First-principles data

Task: estimate the rev-vdW-DF2 result for cyclo[CH(SiI2)CHCHCHCH] adsorbed on the Si-terminated (112) surface of tetragonal MoSi2 (remark: the surface itself rearranges).
Answer: shortest bond from adsorbate I to surface Si 2.92 Å, shortest bond from adsorbate Si to surface Mo 2.54 Å, shortest bond from adsorbate Si to surface Si 2.78 Å, shortest bond from adsorbate C to surface Si 1.95 Å, longest I-Si bond length within the adsorbate 2.64 Å and Si-C bond length within the adsorbate 1.92 Å

Task: estimate the rev-vdW-DF2 result for I* on Si-terminated C54-TiSi2(111) (Si precoverage 17.6 nm⁻²) (surface cell area 1.36 nm²) (remark: the surface itself rearranges; the layer rearranges into a lower form than its reference; the layer has a lower arrangement that the search missed; the search may have missed a lower arrangement of the layer).
Answer: shortest bond from adsorbate I to surface Si 2.50 Å